Calculated properties

HSE06+D3 run on ScAlSb2O6 (R3) finished: formation energy = -2.35 eV per atom
r2SCAN+U run on manganese tetrafluoride (I4_1/a) finished: formation energy = -2.43 eV per atom [observed: MnF4 (phase not stated): formation enthalpy -1108 kJ/mol (298 K)]
DFT (r2SCAN) run on KC2O3F3 (P1) finished: formation energy = -1.86 eV per atom
DFT (r2SCAN) run on hexagonal YPdAl finished: formation energy = -0.90 eV per atom
r2SCAN+rVV10 run on CsSb2ClF6 (Imm2) finished: formation energy = -2.50 eV per atom
r2SCAN+D4 run on HI (Cmc21) finished: formation energy = 0.00 eV per atom
DFT (r2SCAN) run on τ-manganese aluminum (P4/mmm) finished: formation energy = -0.32 eV per atom [observed: MnAl (phase not stated): formation enthalpy -43.4 kJ/mol]
r2SCAN+rVV10 run on Ra2P2S6 (P-1) finished: formation energy = -1.37 eV per atom
r2SCAN+rVV10 run on K4TiSe4 (Pnma) finished: formation energy = -1.45 eV per atom
DFT (r2SCAN) run on Y8Ge5C2 (I-4) finished: formation energy = -0.84 eV per atom
r2SCAN+rVV10 run on Y3C4Br2 (C2/m) finished: formation energy = -0.97 eV per atom
DFT (r2SCAN) run on TiTaH3 (P4/nmm) finished: formation energy = -0.40 eV per atom
DFT (r2SCAN) run on potassium pentavanadate (P31m) finished: formation energy = -2.51 eV per atom
r2SCAN+D4 run on GaOF (Pnma) finished: formation energy = -2.46 eV per atom
DFT (r2SCAN) run on HfGaAlSi (I-4m2) finished: formation energy = -0.36 eV per atom
DFT (r2SCAN) run on CsScO2 (R3m) finished: formation energy = -2.77 eV per atom
DFT (r2SCAN) run on Mg2AuGa (Fm-3m) finished: formation energy = -0.36 eV per atom
hybrid DFT (HSE06) run on RbZn2AsTe (Pnma) finished: formation energy = -0.59 eV per atom
DFT (r2SCAN) run on PtBeSi3 (Cm) finished: formation energy = -0.17 eV per atom
DFT (r2SCAN) run on NaBaSe (P4/nmm) finished: formation energy = -1.54 eV per atom
r2SCAN+rVV10 run on Ba2CdAs2 (Cmc2_1) finished: formation energy = -1.16 eV per atom
DFT (r2SCAN) run on NbSeS (Pm) finished: formation energy = -1.11 eV per atom
DFT (r2SCAN) run on InNbS2 (P-6m2) finished: formation energy = -1.04 eV per atom
r2SCAN+rVV10 run on Ba3Au2F4 (I4/mmm) finished: formation energy = -3.00 eV per atom